Computed values

HSE06 + SOC gives ScSbTe3 (space group Pnma, No. 62) an undoped thermopower S at 600 K with relaxation time inversely proportional to the DOS of -221 uV/K and an undoped thermopower S at 900 K with relaxation time inversely proportional to the DOS of -175 uV/K.

HSE06 + SOC gives arsenic triselenide (space group C2/m, No. 12) an undoped thermopower S at 600 K with relaxation time inversely proportional to the DOS of -850 uV/K and an undoped thermopower S at 900 K with relaxation time inversely proportional to the DOS of -561 uV/K.